compound & case & method & remark & result \\
\hline
clean amorphous InGaZnO₄ surface & reaction HfCl3* → HfCl2* + Cl* (further dissociation; following HfCl4 → HfCl3* + Cl*; the grafted Hf is bonded to three O of the surface), 1.16 nm² supercell & r²SCAN+rVV10 & not checked against measurements; one patch of a glass that a learned potential made; other bonds change too & reaction energy 0.28 eV \\
the reaction AlHI2* → AlHI* + I* on Mo(110) & - & r²SCAN+rVV10//rev-vdW-DF2 & this method puts whole depositions too far uphill; a bond is so stretched that an adsorbate may be little more than its pieces; an adsorbate has partly split & reaction energy E_rxn, non-interacting separate adsorbates -0.15 eV \\
breakdown of CH₃NH already adsorbed on Si/Ti-terminated Ti₅Si₃(0001) into CH₃* and NH* & - & r²SCAN+rVV10//rev-vdW-DF2 & not checked against measurements; run without spin, with rev-vdW-DF2's change with spin added; the program warned about an electronic state & reaction energy E_rxn, non-interacting separate adsorbates -2.14 eV \\
SiO₂(101) (α-cristobalite, OCH₃ coverage 4.9 nm⁻²) & reaction SiMe3(NMe2) → SiMe3* + NMe2* (opening one of the surface's Si-O bonds; SiMe3(NMe2) = (dimethylamino)trimethylsilane), 1.63 nm² supercell & ωB97M-V//r²SCAN+rVV10 & not checked against measurements & reaction energy from the separated reactants to the adsorbed products, with the surface annealed 1.65 eV \\